[PET-MAD (a learned potential)] Σ3(112) grain boundary in Mo with O in hole 3 and C for its roomy atom and O for its tight atom: per-defect segregation energy = -1.42 eV, grain boundary energy (GBE) = -5.00 J/m2, GB excess volume = 2.32 Å
[OrbMol (a learned potential, on PBE0 structures)] reaction in which Al(SiH₃) inserts into the bond between H₃Si and OH: binding energy Eb of the complex = 43.87 kJ mol⁻¹, insertion barrier height = 21.38 kJ mol⁻¹, net energy change from reactants to products = -163.70 kJ mol⁻¹
[a tunnelling model on HSE06+SOC] B in a void of the film (site 1, with 1 Co and 3 Si as neighbours) at a contact of amorphous Co0.50Si0.50 on Si, sample 1: log₁₀ of the contact resistance-area product in Ω·cm² = -9.05
[PET-MAD (a learned potential)] Si hop at the Si(001)/SiO₂ interface (model A, ε = -10.0%, path 7 across C_(Si²⁺)–O–Si²⁺, θ(Si–O–Si) = 138°): E_form vs. the atom in crystalline Si = 1.57 eV, energy after the jump minus energy before = 2.39 eV
[a tunnelling model on r2SCAN (VASP, relaxed)] substitutional indium on silicon site 2 of atomic plane 1, surrounded by 1 Ti, 1 Ge and 3 Si, in wide sample 9 of an amorphous Ti₀.₅₀(Si,Ge)0.50 contact to Si₀.₅Ge₀.₅: log₁₀ of the contact resistance-area product in Ω·cm² = -9.17
[r2SCAN (VASP, relaxed)] Se_Si at the a-Ti₀.₅₀(Si,Ge)0.50/Si₀.₅Ge₀.₅ interface (wide sample 4, layer 3, site 1, nearest neighbors: 2 Ge, 2 Si): segregation energy ΔE_seg vs. bulk = -0.899 eV, electron Schottky barrier shift ΔφBn = -0.0745 eV, excess volume introduced by the dopant = 5.69 Å³
[a tunnelling model on HSE06+SOC] P_Si at the a-Zr₀.₅₀Si₀.₅₀/Si contact (plane 1, site 1, 4 Si neighbours, sample 3): log₁₀ of the contact resistance-area product in Ω·cm² = -9.31
[LDA (SIESTA, unrelaxed, minimal basis)] Σ5(310) GB in Cu with interstitial O at site 1: RA product = 0.6026 fΩ m²